Relaxed structures from a DFT study of these cases:
- an O vacancy with added 2 F near the interface of monoclinic HfO2(001) on amorphous SiO2
- an O vacancy near the interface of monoclinic HfO2(001) on amorphous SiO2

They can include metastable forms and reference structures, such as a clean host or a free molecule. Learned potentials proposed many of the starting structures, and made any amorphous part.

A periodic cell (F2Hf50O177Si39, charge -2), relaxed in r2SCAN:
268
Lattice="11.4649 0 0 0.1224 11.5557 0 0 0 26.6217" pbc="T T T"
O 0.504 4.062 0.043
O 10.475 1.807 0.095
O 2.852 8.623 0.069
O 7.912 8.839 0.092
O 3.427 11.299 0.072
O 1.132 6.709 0.184
O 6.123 4.147 0.263
O 2.733 2.277 0.476
O 9.625 5.274 0.53
O 0.558 9.292 0.495
O 7.428 0.237 0.6
O 5.428 7.017 0.676
Hf 5.649 11.398 0.705
Hf 3.53 6.768 0.953
Hf 9.963 9.002 0.979
Hf 0.749 2.214 1.233
Hf 7.722 4.472 1.225
Hf 9.089 0.772 1.412
Hf 4.707 3.179 1.384
Hf 2.378 10.075 1.546
Hf 0.106 5.566 1.596
O 3.593 4.882 1.724
Hf 6.788 7.962 1.655
O 1.171 0.298 1.76
O 8.287 2.671 1.786
O 5.829 9.713 1.86
O 10.608 7.343 1.989
O 5.44 1.413 2.332
O 7.708 6.147 2.426
O 10.105 10.663 2.375
O 0.882 3.75 2.537
O 3.254 8.333 2.536
O 10.785 1.723 2.736
O 8.576 8.647 2.691
O 6.258 3.988 2.777
O 1.659 6.247 2.807
O 3.835 10.941 2.757
O 3.513 2.825 3.203
O 10.306 5.102 3.222
O 8.116 0.535 3.273
O 1.217 9.716 3.252
O 5.81 7.543 3.41
Hf 7.124 2.286 3.695
Hf 2.581 4.589 3.705
Hf 9.462 6.964 3.721
Hf 4.809 9.324 3.739
Hf 0.312 11.544 3.659
Hf 3.95 1.029 4.027
Hf 1.738 7.911 4.134
Hf 8.646 10.263 4.101
Hf 10.818 3.347 4.184
Hf 6.275 5.667 4.161
O 1.917 0.752 4.398
O 4.28 5.343 4.449
O 6.631 9.986 4.429
O 8.82 3.027 4.496
O 11.213 7.512 4.562
O 5.845 1.289 5.007
O 10.529 10.539 5.026
O 1.302 3.603 5.092
O 8.2 5.883 5.057
O 3.604 8.239 5.13
O 11.137 1.45 5.329
O 6.527 3.767 5.325
O 8.943 8.355 5.341
O 4.352 10.702 5.332
O 2.045 6.056 5.414
O 3.572 2.023 5.886
O 5.866 6.677 5.919
O 1.333 8.964 5.904
O 8.26 11.274 5.904
O 10.498 4.381 5.955
Hf 1.575 1.722 6.292
Hf 6.265 10.898 6.295
Hf 8.412 4.103 6.361
Hf 3.921 6.333 6.364
Hf 10.817 8.583 6.353
Hf 9.88 0.403 6.704
Hf 5.315 2.709 6.699
Hf 3.084 9.622 6.737
Hf 0.759 5.046 6.811
Hf 7.672 7.184 6.811
O 2.132 11.425 7.037
O 8.979 2.211 7.128
O 6.701 9.098 7.09
O 4.402 4.526 7.155
O 11.357 6.859 7.254
O 6.177 0.979 7.636
O 10.885 10.261 7.627
O 1.673 3.317 7.707
O 8.85 5.606 7.803
O 3.989 7.928 7.761
O 0.095 1.27 7.948
O 6.972 3.46 7.931
O 4.744 10.488 7.922
O 9.356 8.184 8.027
O 2.463 5.883 8.072
O 8.802 0.025 8.499
O 4.277 2.411 8.537
O 1.991 9.269 8.5
O 6.644 7.026 8.591
O 11.235 4.704 8.663
Hf 7.941 1.846 8.892
Hf 5.671 8.776 8.904
Hf 1.077 11.084 8.868
Hf 3.373 4.211 9.006
Hf 10.217 6.501 9.1
Hf 7.129 5.141 9.173
Hf 4.704 0.563 9.261
Hf 9.363 9.791 9.347
Hf 0.18 2.881 9.368
Hf 2.49 7.529 9.467
O 2.704 0.215 9.672
O 7.391 9.464 9.769
O 9.669 2.375 9.908
O 5.148 4.9 9.909
O 0.547 7.088 9.957
O 6.583 0.797 10.233
O 11.238 10.101 10.197
O 2.035 3.175 10.31
O 8.95 5.299 10.358
O 4.434 7.719 10.418
O 0.474 0.965 10.539
O 7.326 3.268 10.482
O 5.136 10.221 10.497
O 2.863 5.599 10.688
O 9.664 7.883 10.778
F 6.846 6.49 11.008
O 4.314 1.598 11.059
O 2.089 8.864 11.097
O 8.953 10.957 11.127
O 11.26 3.866 11.274
Hf 2.318 1.205 11.512
Hf 9.209 3.655 11.537
Hf 7.05 10.459 11.587
Hf 6.135 2.196 11.736
Hf 4.774 5.948 11.679
Hf 11.547 8.256 11.702
Hf 10.734 11.547 11.811
Hf 3.821 9.484 11.876
Hf 1.554 4.602 12.035
O 3.023 11.162 12.395
O 4.983 3.825 12.456
Hf 8.351 7.061 12.545
O 7.573 8.812 12.491
O 1.426 6.889 12.575
O 10.998 9.861 12.717
O 9.64 1.626 12.819
O 2.523 2.889 12.85
O 7.188 0.674 12.867
O 7.606 3.079 13.002
O 3.921 7.812 13.046
O 0.687 0.675 13.139
O 9.314 4.956 13.108
F 6.2 6.19 13.148
O 5.457 10.496 13.073
O 10.456 7.089 13.198
O 3.284 5.432 13.281
Si 3.992 3.079 13.521
O 4.757 1.577 13.616
Si 8.236 1.713 13.616
Si 2.68 6.912 13.592
O 0.456 4.799 13.673
Si 10.562 5.591 13.953
Si 5.021 0.029 14.221
O 1.566 9.822 14.281
Si 0.823 11.303 14.444
O 8.277 7.031 14.54
O 3.865 3.514 15.036
O 2.225 7.389 15.089
O 3.939 10.986 15.087
O 10.782 11.076 15.065
O 8.171 1.704 15.249
O 6.125 0.231 15.384
Si 1.565 8.796 15.547
O 10.387 5.389 15.573
O 1.536 0.417 15.697
O 8.914 9.27 15.813
Si 8.321 7.747 15.943
O 11.48 8.688 16
Si 10.372 9.886 16.086
Si 6.87 1.388 16.204
Si 2.898 11.104 16.292
O 5.963 2.728 16.433
Si 4.572 3.575 16.465
O 6.833 7.785 16.552
O 2.418 9.591 16.696
O 4.757 5.149 16.771
Si 10.337 5.875 17.106
O 9.176 6.995 17.129
O 3.496 2.962 17.503
O 0.294 6.522 17.534
O 3.415 0.305 17.564
O 10.413 10.522 17.562
O 7.211 0.798 17.679
O 4.587 7.71 17.696
Si 6.087 8.335 17.847
Si 4.257 6.135 17.95
O 6.31 9.925 17.856
O 10.083 4.735 18.285
O 2.7 5.956 18.252
Si 3.075 1.673 18.365
O 1.504 1.666 18.731
Si 7.044 11.103 18.689
Si 1.27 6.412 18.805
Si 10.101 10.668 19.122
O 5.101 5.644 19.237
O 6.635 7.789 19.289
O 8.486 10.701 19.337
O 10.707 0.458 19.633
O 1.388 7.82 19.57
O 3.99 1.728 19.683
Si 10.76 4.455 19.762
O 0.668 5.313 19.828
Si 0.422 1.515 19.933
O 10.772 9.434 19.938
O 5.973 11.393 19.865
O 11.125 2.92 20.057
Si 6.175 6.47 20.101
O 7.441 5.527 20.372
Si 0.768 8.979 20.484
O 1.837 10.21 20.459
Si 4.85 0.802 20.68
O 9.822 4.886 21.011
O 1.248 1.069 21.277
O 5.88 1.739 21.483
O 5.438 6.826 21.507
O 3.725 0.013 21.58
Si 8.348 5.047 21.619
Si 2.237 11.279 21.628
O 5.211 4.197 21.966
O 0.609 8.495 22.024
O 7.745 3.625 22.18
Si 6.244 3.017 22.38
Si 5.005 5.688 22.578
O 8.294 6.21 22.763
O 1.747 10.61 23.041
O 3.507 5.817 23.094
Si 0.759 9.332 23.405
O 6.026 2.47 23.893
O 5.977 5.795 23.865
O 10.773 9.813 23.9
Si 7.349 6.598 24.046
O 10.089 0.682 24.312
O 1.648 4.684 24.333
O 7.041 8.155 24.271
O 11.218 2.95 24.408
O 8.265 10.369 24.457
O 3.502 1.404 24.568
Si 3.162 5.163 24.552
O 1.315 8.384 24.582
O 10.641 5.455 24.746
Si 9.787 10.736 24.78
Si 4.768 2.415 24.894
O 4.086 3.869 24.886
Si 0.287 4.333 25.064
Si 11.068 1.574 25.199
Si 7.237 9.418 25.296
O 8.091 6.016 25.365
O 1.098 1 25.619
O 3.403 6.206 25.696
O 5.914 10.221 25.691
Si 9.655 6.194 25.791
Si 2.723 1.06 25.961
O 10.108 7.707 25.979
Si 1.352 8.193 26.189
O 5.183 1.822 26.356
O 9.957 10.732 26.39

A periodic cell (F2Hf50O177Si39, charge -2), relaxed in r2SCAN:
268
Lattice="11.4649 0 0 0.1224 11.5557 0 0 0 26.6217" pbc="T T T"
O 0.509 4.051 0.043
O 10.477 1.801 0.093
O 2.854 8.607 0.082
O 7.914 8.823 0.11
O 3.426 11.283 0.067
O 1.133 6.697 0.179
O 6.123 4.131 0.255
O 2.738 2.262 0.474
O 9.635 5.262 0.537
O 0.56 9.281 0.496
O 7.427 0.223 0.613
O 5.43 6.986 0.734
Hf 5.645 11.386 0.717
Hf 3.524 6.752 0.97
Hf 9.968 8.992 0.983
Hf 0.755 2.204 1.229
Hf 7.721 4.464 1.215
Hf 9.092 0.764 1.409
Hf 4.709 3.164 1.376
Hf 2.383 10.067 1.549
Hf 0.116 5.555 1.596
O 3.588 4.862 1.721
Hf 6.798 7.948 1.683
O 1.171 0.285 1.753
O 8.29 2.667 1.78
O 5.837 9.695 1.869
O 10.612 7.329 1.985
O 5.444 1.408 2.328
O 7.727 6.127 2.439
O 10.107 10.657 2.374
O 0.892 3.741 2.535
O 3.272 8.323 2.553
O 10.792 1.716 2.731
O 8.591 8.634 2.707
O 3.847 10.935 2.745
O 6.261 3.985 2.771
O 1.676 6.245 2.801
O 3.519 2.822 3.198
O 10.331 5.102 3.241
O 8.127 0.537 3.28
O 1.228 9.706 3.254
O 5.86 7.548 3.471
Hf 7.141 2.294 3.696
Hf 2.598 4.583 3.704
Hf 9.476 6.947 3.722
Hf 4.819 9.322 3.746
Hf 0.314 11.534 3.657
Hf 3.947 1.025 4.022
Hf 1.758 7.905 4.139
Hf 8.645 10.268 4.1
Hf 10.83 3.327 4.178
Hf 6.304 5.639 4.172
O 1.914 0.744 4.383
O 4.296 5.357 4.445
O 6.632 9.995 4.431
O 8.848 3.017 4.481
O 11.22 7.525 4.55
O 5.851 1.283 5.001
O 10.538 10.527 5.023
O 1.302 3.614 5.092
O 8.202 5.914 5.091
O 3.637 8.227 5.151
O 11.143 1.443 5.325
O 6.579 3.759 5.315
O 8.953 8.372 5.348
O 4.353 10.704 5.329
O 2.048 6.059 5.412
O 3.549 2.013 5.856
O 1.354 8.952 5.906
O 8.265 11.215 5.922
O 10.498 4.329 5.991
O 5.917 6.57 6.001
Hf 1.571 1.72 6.291
Hf 6.262 10.933 6.297
Hf 8.471 4.023 6.424
Hf 3.91 6.321 6.381
Hf 10.838 8.591 6.351
Hf 9.889 0.376 6.711
Hf 5.302 2.7 6.68
Hf 0.771 5.035 6.816
Hf 7.673 7.312 6.761
Hf 3.1 9.626 6.752
O 8.864 2.117 7
O 2.137 11.427 7.035
O 4.286 4.49 7.102
O 6.711 9.11 7.088
O 11.323 6.839 7.23
O 6.179 0.992 7.638
O 10.91 10.24 7.625
O 1.633 3.316 7.708
O 8.638 5.715 7.721
O 3.994 7.918 7.774
O 0.079 1.272 7.945
O 6.753 3.609 7.852
O 4.768 10.469 7.923
O 9.354 8.203 8.022
O 2.437 5.894 8.069
O 8.868 0.084 8.519
O 4.242 2.386 8.513
O 2.004 9.27 8.496
O 6.644 6.979 8.572
O 11.18 4.711 8.653
Hf 7.952 1.991 8.844
Hf 5.69 8.745 8.928
Hf 1.093 11.092 8.873
Hf 3.379 4.195 9
Hf 10.227 6.522 9.085
Hf 4.732 0.568 9.265
Hf 7.221 5.057 9.253
Hf 9.369 9.847 9.336
Hf 0.152 2.881 9.387
Hf 2.502 7.53 9.474
O 2.728 0.195 9.676
O 7.397 9.476 9.742
O 5.138 4.865 9.909
O 0.531 7.124 9.915
O 9.697 2.28 10.014
O 6.607 0.837 10.232
O 11.248 10.117 10.188
O 2.026 3.183 10.3
O 9.035 5.333 10.377
O 4.46 7.711 10.438
O 0.511 0.968 10.528
O 7.314 3.34 10.533
O 5.152 10.221 10.499
O 2.849 5.611 10.671
O 9.677 7.898 10.764
O 4.319 1.623 11.046
F 6.892 6.324 11.055
O 2.098 8.876 11.08
O 8.959 10.945 11.13
O 11.271 3.869 11.282
Hf 2.338 1.211 11.506
Hf 9.227 3.646 11.553
Hf 7.053 10.477 11.578
Hf 6.148 2.183 11.748
Hf 4.766 5.919 11.673
Hf 11.547 8.296 11.687
Hf 10.608 0.042 11.788
Hf 3.825 9.498 11.886
Hf 1.562 4.608 12.033
O 7.553 8.796 12.439
O 3.036 11.176 12.41
O 4.993 3.83 12.473
O 1.413 6.902 12.54
Hf 8.384 7.075 12.533
O 10.997 9.9 12.695
O 2.533 2.893 12.848
O 7.213 0.666 12.884
O 9.657 1.643 12.853
O 7.617 3.077 13.022
O 0.688 0.681 13.127
O 9.326 4.967 13.115
O 3.871 7.872 13.087
O 5.47 10.5 13.074
F 6.096 6.284 13.165
O 10.461 7.113 13.199
O 3.27 5.456 13.263
Si 4.001 3.075 13.525
O 4.768 1.575 13.617
Si 8.245 1.714 13.639
Si 2.651 6.93 13.581
O 0.467 4.818 13.673
Si 10.574 5.611 13.953
Si 5.024 0.024 14.225
O 1.543 9.809 14.27
Si 0.805 11.295 14.424
O 8.269 7.045 14.525
O 3.869 3.523 15.035
O 2.162 7.366 15.082
O 3.935 10.981 15.081
O 10.764 11.081 15.053
O 8.168 1.702 15.273
O 6.121 0.224 15.394
Si 1.535 8.788 15.539
O 10.403 5.418 15.574
O 1.522 0.401 15.681
O 8.891 9.28 15.816
Si 8.303 7.753 15.934
O 11.452 8.698 16.002
Si 10.35 9.9 16.082
Si 6.864 1.378 16.219
Si 2.883 11.089 16.277
O 5.95 2.713 16.449
Si 4.562 3.564 16.472
O 6.814 7.784 16.54
O 2.404 9.575 16.679
O 4.758 5.131 16.797
Si 10.328 5.894 17.108
O 9.152 6.998 17.122
O 3.471 2.943 17.492
O 3.394 0.286 17.556
O 0.271 6.558 17.56
O 10.393 10.545 17.555
O 7.204 0.786 17.694
O 4.574 7.699 17.699
Si 6.074 8.325 17.843
O 6.297 9.916 17.862
Si 4.242 6.126 17.96
O 2.68 5.945 18.238
O 10.077 4.742 18.278
Si 3.058 1.654 18.356
O 1.489 1.646 18.732
Si 7.036 11.087 18.698
Si 1.263 6.413 18.813
Si 10.092 10.66 19.12
O 5.068 5.648 19.265
O 6.628 7.776 19.283
O 8.478 10.68 19.345
O 1.409 7.811 19.594
O 10.693 0.445 19.653
O 3.983 1.71 19.668
Si 10.752 4.453 19.753
O 0.661 5.307 19.827
Si 0.408 1.508 19.934
O 10.776 9.417 19.915
O 5.966 11.376 19.877
O 11.111 2.915 20.043
Si 6.164 6.468 20.108
O 7.429 5.52 20.375
Si 0.768 8.976 20.484
O 1.828 10.214 20.463
Si 4.84 0.795 20.676
O 9.814 4.882 21.004
O 1.237 1.074 21.283
O 5.869 1.743 21.47
O 5.446 6.83 21.524
O 3.715 0.018 21.585
Si 8.342 5.039 21.617
Si 2.227 11.284 21.632
O 5.208 4.198 21.97
O 0.599 8.5 22.027
O 7.741 3.615 22.176
Si 6.238 3.012 22.375
Si 5.008 5.688 22.587
O 8.293 6.196 22.769
O 1.74 10.613 23.046
O 3.511 5.818 23.106
Si 0.757 9.332 23.409
O 6.022 2.458 23.886
O 5.978 5.782 23.877
O 10.771 9.805 23.912
Si 7.353 6.581 24.055
O 10.084 0.675 24.316
O 1.653 4.684 24.34
O 7.048 8.138 24.289
O 11.226 2.942 24.406
O 8.262 10.356 24.472
O 3.5 1.392 24.564
Si 3.169 5.157 24.562
O 1.323 8.383 24.584
O 10.643 5.445 24.749
Si 9.785 10.73 24.788
Si 4.767 2.401 24.89
O 4.085 3.856 24.89
Si 0.292 4.325 25.064
Si 11.069 1.566 25.198
Si 7.239 9.402 25.313
O 8.094 5.995 25.375
O 1.098 0.989 25.618
O 3.419 6.194 25.71
O 5.914 10.201 25.707
Si 9.659 6.183 25.797
Si 2.724 1.046 25.956
O 10.106 7.698 25.98
Si 1.355 8.184 26.189
O 5.184 1.804 26.35
O 9.956 10.726 26.398

A periodic cell (F2Hf50O177Si39, charge -1, net moment 1 μB), relaxed in r2SCAN:
268
Lattice="11.4649 0 0 0.1224 11.5557 0 0 0 26.6217" pbc="T T T"
O 0.513 4.054 0.033
O 10.477 1.808 0.08
O 2.863 8.617 0.075
O 7.921 8.839 0.101
O 3.432 11.293 0.07
O 1.144 6.706 0.181
O 6.114 4.14 0.265
O 2.752 2.269 0.483
O 9.643 5.265 0.536
O 0.57 9.287 0.491
O 7.436 0.237 0.589
O 5.437 7.002 0.717
Hf 5.659 11.393 0.683
Hf 3.532 6.761 0.951
Hf 9.976 9.001 0.966
Hf 0.759 2.209 1.209
Hf 7.725 4.475 1.203
Hf 9.099 0.773 1.386
Hf 4.703 3.17 1.371
Hf 2.389 10.075 1.539
Hf 0.121 5.559 1.577
O 3.596 4.876 1.732
Hf 6.802 7.97 1.659
O 1.175 0.293 1.754
O 8.289 2.675 1.77
O 5.836 9.714 1.866
O 10.618 7.336 1.978
O 5.454 1.421 2.335
O 7.725 6.145 2.422
O 10.11 10.671 2.372
O 0.9 3.746 2.526
O 3.272 8.336 2.547
O 10.795 1.725 2.721
O 8.595 8.648 2.696
O 6.272 3.995 2.784
O 1.671 6.252 2.8
O 3.84 10.948 2.76
O 3.526 2.83 3.211
O 10.325 5.101 3.222
O 8.116 0.542 3.253
O 1.229 9.717 3.253
O 5.855 7.558 3.453
Hf 0.321 11.543 3.647
Hf 7.121 2.279 3.669
Hf 2.602 4.597 3.693
Hf 9.481 6.955 3.694
Hf 4.818 9.335 3.737
Hf 3.951 1.034 4.025
Hf 10.851 3.333 4.147
Hf 6.297 5.667 4.142
Hf 1.757 7.913 4.122
Hf 8.651 10.285 4.082
O 1.919 0.767 4.394
O 6.638 10.004 4.434
O 8.842 3.013 4.473
O 4.304 5.352 4.456
O 11.213 7.534 4.542
O 5.847 1.302 5.008
O 10.533 10.538 5.022
O 1.302 3.615 5.087
O 8.203 5.909 5.068
O 3.631 8.235 5.137
O 11.137 1.451 5.323
O 8.94 8.379 5.332
O 4.359 10.711 5.332
O 6.585 3.763 5.351
O 2.052 6.06 5.398
O 3.576 2.028 5.896
O 10.488 4.356 5.939
O 1.343 8.953 5.9
O 8.263 11.296 5.89
O 5.929 6.6 5.975
Hf 1.571 1.72 6.293
Hf 8.471 4.024 6.316
Hf 10.832 8.591 6.334
Hf 6.263 10.945 6.286
Hf 3.912 6.335 6.37
Hf 9.889 0.387 6.704
Hf 5.298 2.735 6.713
Hf 7.669 7.334 6.744
Hf 3.085 9.629 6.743
Hf 0.766 5.04 6.796
O 2.125 11.428 7.027
O 8.969 2.213 7.117
O 4.383 4.531 7.146
O 6.723 9.133 7.086
O 11.298 6.833 7.215
O 6.188 1.023 7.635
O 10.867 10.247 7.623
O 1.642 3.323 7.707
O 8.562 5.635 7.702
O 3.982 7.933 7.745
O 0.08 1.264 7.941
O 7.009 3.582 7.94
O 4.764 10.491 7.921
O 2.432 5.89 8.021
O 9.321 8.169 7.995
O 8.786 0.034 8.49
O 4.286 2.428 8.549
O 6.583 6.992 8.52
O 1.987 9.28 8.489
O 11.137 4.684 8.604
Hf 7.907 1.837 8.897
Hf 5.643 8.777 8.935
Hf 1.073 11.084 8.873
Hf 3.341 4.223 9.022
Hf 10.199 6.501 9.068
Hf 4.687 0.574 9.282
Hf 7.086 5.178 9.312
Hf 0.155 2.881 9.373
Hf 9.351 9.776 9.361
Hf 2.482 7.514 9.474
O 2.69 0.232 9.659
O 7.373 9.445 9.769
O 9.625 2.392 9.874
O 5.116 4.919 9.873
O 0.496 7.089 9.896
O 6.576 0.818 10.235
O 11.226 10.117 10.186
O 2.014 3.163 10.308
O 8.934 5.284 10.308
O 4.403 7.766 10.389
O 0.45 0.974 10.536
O 7.299 3.272 10.496
O 5.13 10.237 10.501
O 2.77 5.633 10.605
O 9.663 7.902 10.681
F 6.878 6.626 10.973
O 4.302 1.59 11.073
O 2.059 8.842 11.084
O 8.938 10.964 11.103
O 11.234 3.87 11.245
Hf 2.295 1.197 11.527
Hf 9.198 3.648 11.557
Hf 7.035 10.462 11.596
Hf 4.756 5.902 11.722
Hf 11.514 8.239 11.683
Hf 6.109 2.203 11.777
Hf 10.721 11.533 11.812
Hf 3.807 9.449 11.874
Hf 1.56 4.605 12.027
O 2.995 11.133 12.364
O 4.986 3.786 12.539
O 7.611 8.86 12.531
O 1.404 6.879 12.552
Hf 8.267 7.065 12.657
O 10.965 9.838 12.697
O 9.627 1.633 12.798
O 7.178 0.673 12.864
O 2.504 2.871 12.851
O 7.604 3.073 13.014
O 0.672 0.656 13.134
O 9.284 4.966 13.104
O 3.908 7.825 13.091
O 5.443 10.484 13.064
F 6.344 6.185 13.16
O 10.424 7.085 13.169
O 3.242 5.416 13.284
O 4.716 1.534 13.64
Si 8.231 1.704 13.621
Si 3.959 3.038 13.563
O 0.423 4.785 13.64
Si 2.655 6.909 13.581
Si 10.547 5.597 13.944
Si 5.127 11.545 14.239
O 1.536 9.804 14.277
Si 0.815 11.291 14.45
O 8.307 7.071 14.622
O 3.809 3.481 15.07
O 2.171 7.366 15.076
O 3.932 10.922 15.095
O 10.767 11.073 15.057
O 8.165 1.679 15.249
O 6.122 0.203 15.383
Si 1.531 8.777 15.545
O 10.389 5.412 15.567
O 1.542 0.402 15.689
O 8.894 9.306 15.921
Si 8.341 7.768 16.037
O 11.446 8.684 16.002
Si 10.372 9.91 16.12
Si 6.859 1.366 16.205
Si 2.888 11.071 16.298
O 5.946 2.704 16.412
Si 4.555 3.551 16.483
O 6.848 7.758 16.62
O 2.386 9.566 16.696
O 4.754 5.124 16.78
Si 10.368 5.871 17.114
O 9.217 7 17.185
O 3.499 2.936 17.538
O 0.338 6.502 17.523
O 3.415 0.277 17.56
O 10.487 10.576 17.578
O 7.201 0.79 17.682
O 4.58 7.696 17.709
Si 6.069 8.339 17.882
O 6.285 9.929 17.858
Si 4.273 6.115 17.965
O 10.117 4.722 18.284
O 2.723 5.924 18.29
Si 3.076 1.635 18.38
O 1.506 1.617 18.746
Si 7.048 11.089 18.691
Si 1.292 6.406 18.814
Si 10.12 10.674 19.134
O 5.141 5.637 19.24
O 6.614 7.823 19.334
O 8.501 10.678 19.306
O 1.409 7.825 19.559
O 10.698 0.459 19.698
O 3.996 1.68 19.693
Si 10.781 4.452 19.77
O 0.673 5.33 19.849
O 10.785 9.426 19.934
O 6.003 11.372 19.892
Si 0.434 1.504 19.961
O 11.163 2.923 20.071
Si 6.187 6.481 20.121
O 7.465 5.555 20.393
Si 0.782 8.975 20.478
O 1.847 10.209 20.469
Si 4.864 0.772 20.697
O 9.835 4.873 21.017
O 1.271 1.067 21.303
O 5.884 1.724 21.497
O 5.441 6.819 21.526
Si 8.365 5.041 21.627
Si 2.253 11.271 21.641
O 3.866 11.543 21.605
O 5.216 4.186 21.97
O 0.621 8.485 22.02
O 7.753 3.617 22.174
Si 6.254 3.008 22.377
Si 5.013 5.675 22.584
O 8.316 6.183 22.796
O 3.516 5.806 23.102
O 1.756 10.599 23.055
Si 0.771 9.319 23.399
O 6.041 2.474 23.899
O 5.981 5.773 23.878
O 10.784 9.791 23.91
Si 7.354 6.571 24.061
O 10.105 0.668 24.302
O 1.654 4.687 24.336
O 7.053 8.132 24.288
O 11.222 2.948 24.394
O 8.274 10.357 24.459
O 3.513 1.395 24.564
Si 3.171 5.154 24.555
O 1.329 8.369 24.579
O 10.641 5.45 24.746
Si 9.8 10.725 24.772
Si 4.778 2.409 24.888
O 4.084 3.856 24.906
Si 0.29 4.33 25.051
Si 11.074 1.572 25.183
Si 7.249 9.403 25.293
O 8.085 5.996 25.398
O 1.107 1.018 25.633
O 3.42 6.195 25.704
O 5.923 10.204 25.693
Si 9.657 6.184 25.794
Si 2.737 1.057 25.955
O 10.107 7.699 25.981
Si 1.365 8.189 26.181
O 5.189 1.808 26.353
O 9.964 10.732 26.387
